Relaxed structures from a DFT study of these cases, among others:
- a bilayer of BiTeBr (Te-Bi-Br from the bottom) in AbC AbC stacking; sites lettered from the bottom, anions in capitals
- a bilayer of BiTeBr (Te-Bi-Br from the bottom) in AbC BcA stacking; sites lettered from the bottom, anions in capitals
- a bilayer of BiTeBr (Te-Bi-Br from the bottom) midway between AbC AbC and AbC BcA stacking; sites lettered from the bottom, anions in capitals
- a bilayer of BiTeBr (Te-Bi-Br from the bottom) in AbC CaB stacking; sites lettered from the bottom, anions in capitals
- a bilayer of BiTeBr (Te-Bi-Br from the bottom) sliding from AbC AbC to AbC BcA stacking; sites lettered from the bottom, anions in capitals
- a bilayer of BiTeBr (Te-Bi-Br from the bottom) with its upper layer shifted 1/6 of the cell's long diagonal from AbC CaB stacking; sites lettered from the bottom, anions in capitals
- a bilayer of BiTeBr (Te-Bi-Br from the bottom) with its upper layer shifted 5/12 of the cell's long diagonal from AbC CaB stacking; sites lettered from the bottom, anions in capitals
- a bilayer of BiTeBr (Te-Bi-Br from the bottom) with its upper layer shifted 7/12 of the cell's long diagonal from AbC CaB stacking; sites lettered from the bottom, anions in capitals

They can include metastable forms, forms that only their symmetry keeps from distorting, and reference structures, such as a clean host or a free molecule. Many lattices were held, and may come from another functional.

A free-standing sheet (2 Bi, 2 Br and 2 Te atoms), relaxed in r2SCAN+rVV10:
6
Lattice="3.7034 -2.1382 0 3.7034 2.1382 0 0 0 25" pbc="T T F"
Te 0 0 6.943
Bi 2.469 0 8.698
Br 4.938 0 10.527
Te 4.938 0 14.473
Bi 0 0 16.231
Br 2.469 0 18.057

A free-standing sheet (2 Bi, 2 Br and 2 Te atoms), relaxed in r2SCAN+rVV10 with the layers' lateral shift held:
6
Lattice="3.7034 -2.1382 0 3.7034 2.1382 0 0 0 25" pbc="T T F"
Te 0.004 0 7.097
Bi 2.482 0 8.852
Br 4.921 0 10.682
Te 6.177 0 14.318
Bi 1.23 0 16.076
Br 3.704 0 17.903

A free-standing sheet (2 Bi, 2 Br and 2 Te atoms), relaxed in r2SCAN+rVV10:
6
Lattice="3.7034 -2.1382 0 3.7034 2.1382 0 0 0 25" pbc="T T F"
Te 0 0 7.347
Bi 2.469 0 9.101
Br 4.938 0 10.93
Te 0 0 14.07
Bi 2.469 0 15.827
Br 4.938 0 17.654

A free-standing sheet (2 Bi, 2 Br and 2 Te atoms), relaxed in r2SCAN+rVV10 with the layers' lateral shift held:
6
Lattice="3.7034 -2.1382 0 3.7034 2.1382 0 0 0 25" pbc="T T F"
Te 7.404 0 7.299
Bi 2.459 0 9.053
Br 4.95 0 10.883
Te 0.615 0 14.118
Bi 3.092 0 15.874
Br 5.552 0 17.702

A free-standing sheet (2 Bi, 2 Br and 2 Te atoms), relaxed in r2SCAN+rVV10 with the layers' lateral shift held:
6
Lattice="3.7034 -2.1382 0 3.7034 2.1382 0 0 0 25" pbc="T T F"
Te 0 0 7.255
Bi 2.464 0 9.009
Br 4.943 0 10.838
Te 1.234 0 14.162
Bi 3.708 0 15.919
Br 6.169 0 17.746

A free-standing sheet (2 Bi, 2 Br and 2 Te atoms), relaxed in r2SCAN+rVV10 with the layers' lateral shift held:
6
Lattice="3.7034 -2.1382 0 3.7034 2.1382 0 0 0 25" pbc="T T F"
Te 0.002 0 7.28
Bi 2.47 0 9.034
Br 4.935 0 10.862
Te 1.853 0 14.138
Bi 4.322 0 15.894
Br 6.787 0 17.721

A free-standing sheet (2 Bi, 2 Br and 2 Te atoms), relaxed in r2SCAN+rVV10:
6
Lattice="3.7034 -2.1382 0 3.7034 2.1382 0 0 0 25" pbc="T T F"
Te 0 0 7.315
Bi 2.469 0 9.07
Br 4.938 0 10.896
Te 2.469 0 14.102
Bi 4.938 0 15.859
Br 0 0 17.686

A free-standing sheet (2 Bi, 2 Br and 2 Te atoms), relaxed in r2SCAN+rVV10 with the layers' lateral shift held:
6
Lattice="3.7034 -2.1382 0 3.7034 2.1382 0 0 0 25" pbc="T T F"
Te 7.403 0 7.094
Bi 2.459 0 8.849
Br 4.952 0 10.678
Te 3.699 0 14.322
Bi 6.175 0 16.079
Br 1.236 0 17.906

A free-standing sheet (2 Bi, 2 Br and 2 Te atoms), relaxed in rev-vdW-DF2:
6
Lattice="3.7058 -2.1395 0 3.7058 2.1395 0 0 0 25" pbc="T T F"
Te 0 0 6.957
Bi 2.471 0 8.733
Br 4.941 0 10.58
Te 4.941 0 14.423
Bi 0 0 16.201
Br 2.471 0 18.043

A free-standing sheet (2 Bi, 2 Br and 2 Te atoms), relaxed in rev-vdW-DF2 with the layers' lateral shift held:
6
Lattice="3.7058 -2.1395 0 3.7058 2.1395 0 0 0 25" pbc="T T F"
Te 0.005 0 7.106
Bi 2.484 0 8.881
Br 4.923 0 10.728
Te 6.181 0 14.274
Bi 1.23 0 16.053
Br 3.706 0 17.894

A free-standing sheet (2 Bi, 2 Br and 2 Te atoms), relaxed in rev-vdW-DF2:
6
Lattice="3.7058 -2.1395 0 3.7058 2.1395 0 0 0 25" pbc="T T F"
Te 0 0 7.363
Bi 2.471 0 9.137
Br 4.941 0 10.984
Te 0 0 14.018
Bi 2.471 0 15.796
Br 4.941 0 17.639

A free-standing sheet (2 Bi, 2 Br and 2 Te atoms), relaxed in rev-vdW-DF2 with the layers' lateral shift held:
6
Lattice="3.7058 -2.1395 0 3.7058 2.1395 0 0 0 25" pbc="T T F"
Te 7.409 0 7.311
Bi 2.46 0 9.085
Br 4.955 0 10.932
Te 0.614 0 14.07
Bi 3.094 0 15.848
Br 5.556 0 17.69

A free-standing sheet (2 Bi, 2 Br and 2 Te atoms), relaxed in rev-vdW-DF2 with the layers' lateral shift held:
6
Lattice="3.7058 -2.1395 0 3.7058 2.1395 0 0 0 25" pbc="T T F"
Te 0 0 7.264
Bi 2.465 0 9.038
Br 4.947 0 10.884
Te 1.234 0 14.117
Bi 3.71 0 15.896
Br 6.173 0 17.737

A free-standing sheet (2 Bi, 2 Br and 2 Te atoms), relaxed in rev-vdW-DF2 with the layers' lateral shift held:
6
Lattice="3.7058 -2.1395 0 3.7058 2.1395 0 0 0 25" pbc="T T F"
Te 0.002 0 7.28
Bi 2.471 0 9.055
Br 4.938 0 10.9
Te 1.854 0 14.101
Bi 4.325 0 15.88
Br 6.791 0 17.721

A free-standing sheet (2 Bi, 2 Br and 2 Te atoms), relaxed in rev-vdW-DF2:
6
Lattice="3.7058 -2.1395 0 3.7058 2.1395 0 0 0 25" pbc="T T F"
Te 0 0 7.314
Bi 2.471 0 9.089
Br 4.941 0 10.934
Te 2.471 0 14.067
Bi 4.941 0 15.845
Br 0 0 17.687

A free-standing sheet (2 Bi, 2 Br and 2 Te atoms), relaxed in rev-vdW-DF2 with the layers' lateral shift held:
6
Lattice="3.7058 -2.1395 0 3.7058 2.1395 0 0 0 25" pbc="T T F"
Te 7.407 0 7.098
Bi 2.461 0 8.874
Br 4.955 0 10.72
Te 3.701 0 14.282
Bi 6.178 0 16.061
Br 1.238 0 17.902

A free-standing sheet (2 Bi, 2 Br and 2 Te atoms), relaxed in optB86b-vdW:
6
Lattice="3.6939 -2.1327 0 3.6939 2.1327 0 0 0 25" pbc="T T F"
Te 0 0 6.952
Bi 2.463 0 8.731
Br 4.925 0 10.582
Te 4.925 0 14.42
Bi 0 0 16.203
Br 2.463 0 18.047

A free-standing sheet (2 Bi, 2 Br and 2 Te atoms), relaxed in optB86b-vdW with the layers' lateral shift held:
6
Lattice="3.6939 -2.1327 0 3.6939 2.1327 0 0 0 25" pbc="T T F"
Te 0.005 0 7.102
Bi 2.476 0 8.88
Br 4.906 0 10.731
Te 6.162 0 14.272
Bi 1.227 0 16.054
Br 3.693 0 17.898

A free-standing sheet (2 Bi, 2 Br and 2 Te atoms), relaxed in optB86b-vdW:
6
Lattice="3.6939 -2.1327 0 3.6939 2.1327 0 0 0 25" pbc="T T F"
Te 0 0 7.352
Bi 2.463 0 9.13
Br 4.925 0 10.98
Te 0 0 14.022
Bi 2.463 0 15.803
Br 4.925 0 17.649

A free-standing sheet (2 Bi, 2 Br and 2 Te atoms), relaxed in optB86b-vdW with the layers' lateral shift held:
6
Lattice="3.6939 -2.1327 0 3.6939 2.1327 0 0 0 25" pbc="T T F"
Te 7.385 0 7.303
Bi 2.452 0 9.081
Br 4.939 0 10.931
Te 0.613 0 14.071
Bi 3.084 0 15.852
Br 5.538 0 17.697

A free-standing sheet (2 Bi, 2 Br and 2 Te atoms), relaxed in optB86b-vdW with the layers' lateral shift held:
6
Lattice="3.6939 -2.1327 0 3.6939 2.1327 0 0 0 25" pbc="T T F"
Te 0 0 7.256
Bi 2.457 0 9.034
Br 4.931 0 10.884
Te 1.23 0 14.118
Bi 3.699 0 15.9
Br 6.152 0 17.744

A free-standing sheet (2 Bi, 2 Br and 2 Te atoms), relaxed in optB86b-vdW with the layers' lateral shift held:
6
Lattice="3.6939 -2.1327 0 3.6939 2.1327 0 0 0 25" pbc="T T F"
Te 0.002 0 7.273
Bi 2.463 0 9.051
Br 4.922 0 10.9
Te 1.849 0 14.101
Bi 4.311 0 15.883
Br 6.769 0 17.728

A free-standing sheet (2 Bi, 2 Br and 2 Te atoms), relaxed in optB86b-vdW:
6
Lattice="3.6939 -2.1327 0 3.6939 2.1327 0 0 0 25" pbc="T T F"
Te 0 0 7.309
Bi 2.463 0 9.087
Br 4.925 0 10.936
Te 2.463 0 14.065
Bi 4.925 0 15.847
Br 0 0 17.692

A free-standing sheet (2 Bi, 2 Br and 2 Te atoms), relaxed in optB86b-vdW with the layers' lateral shift held:
6
Lattice="3.6939 -2.1327 0 3.6939 2.1327 0 0 0 25" pbc="T T F"
Te 7.383 0 7.095
Bi 2.453 0 8.874
Br 4.94 0 10.724
Te 3.689 0 14.278
Bi 6.159 0 16.06
Br 1.234 0 17.904

A free-standing sheet (2 Bi, 2 Br and 2 Te atoms), relaxed in LDA:
6
Lattice="3.6467 -2.1054 0 3.6467 2.1054 0 0 0 25" pbc="T T F"
Te 0 0 7.088
Bi 2.431 0 8.843
Br 4.862 0 10.647
Te 4.862 0 14.358
Bi 0 0 16.118
Br 2.431 0 17.911

A free-standing sheet (2 Bi, 2 Br and 2 Te atoms), relaxed in LDA with the layers' lateral shift held:
6
Lattice="3.6467 -2.1054 0 3.6467 2.1054 0 0 0 25" pbc="T T F"
Te 0.003 0 7.233
Bi 2.442 0 8.987
Br 4.849 0 10.792
Te 6.081 0 14.213
Bi 1.211 0 15.973
Br 3.648 0 17.766

A free-standing sheet (2 Bi, 2 Br and 2 Te atoms), relaxed in LDA:
6
Lattice="3.6467 -2.1054 0 3.6467 2.1054 0 0 0 25" pbc="T T F"
Te 0 0 7.515
Bi 2.431 0 9.268
Br 4.862 0 11.078
Te 0 0 13.928
Bi 2.431 0 15.689
Br 4.862 0 17.485

A free-standing sheet (2 Bi, 2 Br and 2 Te atoms), relaxed in LDA with the layers' lateral shift held:
6
Lattice="3.6467 -2.1054 0 3.6467 2.1054 0 0 0 25" pbc="T T F"
Te 7.291 0 7.457
Bi 2.419 0 9.211
Br 4.876 0 11.019
Te 0.605 0 13.987
Bi 3.046 0 15.747
Br 5.466 0 17.542

A free-standing sheet (2 Bi, 2 Br and 2 Te atoms), relaxed in LDA with the layers' lateral shift held:
6
Lattice="3.6467 -2.1054 0 3.6467 2.1054 0 0 0 25" pbc="T T F"
Te 0 0 7.405
Bi 2.425 0 9.159
Br 4.869 0 10.966
Te 1.215 0 14.039
Bi 3.652 0 15.8
Br 6.074 0 17.594

A free-standing sheet (2 Bi, 2 Br and 2 Te atoms), relaxed in LDA with the layers' lateral shift held:
6
Lattice="3.6467 -2.1054 0 3.6467 2.1054 0 0 0 25" pbc="T T F"
Te 0.002 0 7.422
Bi 2.431 0 9.177
Br 4.861 0 10.982
Te 1.824 0 14.023
Bi 4.256 0 15.783
Br 6.683 0 17.577

A free-standing sheet (2 Bi, 2 Br and 2 Te atoms), relaxed in LDA:
6
Lattice="3.6467 -2.1054 0 3.6467 2.1054 0 0 0 25" pbc="T T F"
Te 0 0 7.459
Bi 2.431 0 9.213
Br 4.862 0 11.018
Te 2.431 0 13.986
Bi 4.862 0 15.747
Br 0 0 17.54

A free-standing sheet (2 Bi, 2 Br and 2 Te atoms), relaxed in LDA with the layers' lateral shift held:
6
Lattice="3.6467 -2.1054 0 3.6467 2.1054 0 0 0 25" pbc="T T F"
Te 7.291 0 7.225
Bi 2.425 0 8.98
Br 4.871 0 10.785
Te 3.644 0 14.22
Bi 6.08 0 15.98
Br 1.216 0 17.773

A free-standing sheet (2 Bi, 2 Br and 2 Te atoms), relaxed in r2SCAN+rVV10 with the layers' lateral shift held:
6
Lattice="3.7034 -2.1382 0 3.7034 2.1382 0 0 0 25" pbc="T T F"
Te 3.703 2.133 7.184
Bi 2.465 -0.011 8.938
Br 4.942 0.016 10.768
Te 1.234 0.53 14.232
Bi 3.707 0.538 15.989
Br 6.169 0.536 17.816
